Calculated properties

[PBEsol] HfTi3S8 (R-3m): elastic-constant Debye temperature TD = 342.8 K
[LDA] L21 GdCu2In: density of states within about 0.2 eV of the Fermi energy = 0.389 states/eV per atom, mean Fermi velocity ⟨vF⟩ = 6.295 10⁵ m/s, spin polarization near EF = -17.66 %, maximum local spin moment = 6.938 μB
[LDA] tetragonal SrMg2InGe(100) surface (I4mm, No. 107), 4.5 Å film: WF = 2.72 eV
[rev-vdW-DF2] monoclinic Bi4Sb2Se9 (C2/m, No. 12) (remark: doubtful: the gap is so narrow that the bands may be inverted): electron band mass = 0.11 m0
[HSE03+SOC] orthorhombic CaMgGe(100) surface (Pnma, No. 62), 11.1 Å film: specific surface energy = 0.85 J/m2
[N12] Sc3Zn4Al2 (C2/m), (001) surface, 7.3 Å film: density of states within about 0.2 eV of the Fermi energy = 0.667 states/eV per atom
[HSE06] trigonal NbMoSi2C4 (P3m1, No. 156), Al-on-Mo substitution, 1 in 4: energy of substitution = -1.64 eV
[HISS] CsYMnBr6 (P312), (11-20) surface, 7.0 Å film (remark: doubtful: it includes the strain energy of another functional's geometry): specific surface energy = 0.12 J/m2
[PBEsol] orthorhombic TiNbMoCo(100) surface (Imm2, No. 44), 6.4 Å film: total magnetic moment per atom = 0.18 μ_B/atom
[r2SCAN+SOC] orthorhombic Ti3TaC3 (Cmcm, No. 63) (remark: doubtful: it includes the strain energy of another functional's geometry): E_f = -0.91 eV per atom
[HSE06] monoclinic Ga3AlP2As2 (Pm, No. 6): calculated largest energy gap near the Fermi level = 2.096 eV, calculated energy gap between occupied and unoccupied states = 2.096 eV
[r2SCAN] monoclinic SrCaAg(001) surface (C2/m, No. 12), 21.7 Å film: average nearest-neighbor distance ⟨dNN⟩ = 3.116 Å, extent of the slab's atomic coordinates along the surface normal = 20.71 Å, shortest nearest-neighbor distance = 2.918 Å
[HSE06] wurtzite LiBr (P63mc), (10-10) surface, 10.7 Å film: ionization potential = 7.88 eV
[r2SCAN] hexagonal Hf4AuGeN2 (P-6m2, No. 187), Ga-on-Au substitution, 1 in 4 (remark: doubtful): energy of substitution = 0.10 eV
[r2SCAN] rhombohedral InGa4NAs4 (R3m, No. 160): E_f = -0.34 eV per atom
[PET-OMat-S (machine-learned potential)] hexagonal BaIr (P6_3/mmc, No. 194), neutral C interstitial, 32-atom cell, Ba-rich: formation energy = 1.46 eV
[HSE06] tetragonal V3Mo2Pd (P4/mmm, No. 123), neutral Mo antisite on the vanadium site (next to 4 Mo, 4 Pd and 6 V), 24-atom cell: density of states within about 0.4 eV of the Fermi energy = 0.646 states/eV per atom
[PBEsol] rhombohedral VInO3 (R3c, No. 161): E_f = -1.93 eV per atom
[HISS+SOC] PdTeO3 (P21/m): electron band mass = 0.59 m0
[LDA] HgZnS2, slab model of the (110) surface, about 8 Å thick (on the ordered crystal's own axes), with Te for the outermost S: ionization potential = 5.41 eV
[r2SCAN] tetragonal VPd7 (I4/mmm, No. 139): density of states within about 0.2 eV of the Fermi energy = 0.856 states/eV per atom
[PBEsol+DMFT] tetragonal Ba2SrFeO6(100) surface (I4/m, No. 87), 11.8 Å film: calculated bandgap energy = 0.00 eV
[r2SCAN+SOC] LaCu5 (F-43m), neutral Cu vacancy (16-fold site), 24-atom cell, La-rich (remark: doubtful: it includes the strain energy of another functional's geometry): formation energy = 0.64 eV
[r2SCAN] monoclinic In2GaAlTe4 (C2, No. 5): electron band mass = 0.33 m0
[r2SCAN+D3(BJ)] TiSnS4 (P3m1), neutral Sn vacancy (site 1 of 2), 36-atom cell: average outward movement of the atoms coordinating the defect site = -0.046 Å, maximum change in position of a host atom = 0.083 Å
[vdW-DF-C09] CaLaIr (Pnma), Hf substituting for Ca, 1 in 8: density of states within about 0.4 eV of the Fermi energy = 0.678 states/eV per atom
[HSE06] hexagonal RbLuO2 (P6_3/mmc, No. 194), neutral O vacancy defect, 32-atom cell: calculated largest energy gap near the Fermi level = 3.140 eV, calculated energy gap between occupied and unoccupied states = 1.519 eV
[vdW-DF2] orthorhombic Ni2BiS (Pmma, No. 51), two-dimensional (2D) nanosheet, 1 layer: density of states within about 0.2 eV of the Fermi energy = 0.549 states/eV per atom
[PBEsol] tetragonal HfCoSi (P4/nmm, No. 129), Ni-on-Co substitution, 1 in 8: density of states within about 0.4 eV of the Fermi energy = 0.667 states/eV per atom
[PET-OMat-S+D3(BJ) (machine-learned potential)] Cd5Zn2Te7 (R3m), neutral Cd vacancy (site 1 of 5), 42-atom cell, from the pure elements: formation energy = 1.92 eV
[HSE06] TaNbW4 (P-3m1), Zr substituting for Ta, 1 in 6: energy of substitution = 0.97 eV
[HISS] monoclinic Pb6CdSnS8 (P2/m, No. 10), neutral S vacancy defect (next to 2 Cd and 4 Pb), 32-atom cell: calculated largest energy gap near the Fermi level = 0.563 eV, calculated energy gap between occupied and unoccupied states = 0.563 eV